First-principles data

C₁₁H₁₉NO₆ [P1̄, #2] / r²SCAN / r2SCAN band gap without spin-orbit coupling 5.15 eV
ScMo₅ [Cmmm, #65] / r²SCAN / C44 74.1 GPa / C55 143 GPa / C66 83.1 GPa
Y₄NiPd [C2/c, #15] / r²SCAN / average partial charge on yttrium by Bader partitioning 1.21 e / average partial charge on nickel by Bader partitioning -2.26 e / average partial charge on palladium by Bader partitioning -2.59 e
C₁₂H₈CuN₄S₂ [C2/c, #15] / r2SCAN+rVV10 / average QTAIM atomic volume of Cu 11.1 Å^3 / average QTAIM atomic volume of C 10.2 Å^3 / average QTAIM atomic volume of N 14.8 Å^3 / average QTAIM atomic volume of H 6.0 Å^3 / average QTAIM atomic volume of S 33.1 Å^3